formula; space group; case; functional; result
orthorhombic Zr5In3; Fmmm; (110) slab, 7.6 Å film; HSE12; work function Φ 4.18 eV
trigonal NiCu5; P-3m1; (11-20) slab, 3.8 Å film; WC; "spin polarisation of the electronic states near the Fermi level -27.18 %; max. atomic spin moment ms 0.632 μB"